First-principles data

compound; symmetry; theory; result
CrAlH6; R-3; PBEsol+DMFT; "largest lasting moment of a d shell in the paramagnet 3.258 μB; largest instantaneous moment of a d shell 3.448 μB"
tetragonal Ir2 Rh1 Sc1; P4/mmm; PBEsol+DMFT; "largest lasting moment of a d shell in the paramagnet 0.060 μB; largest instantaneous moment of a d shell 1.236 μB; mass enhancement of the quasiparticles 1.035"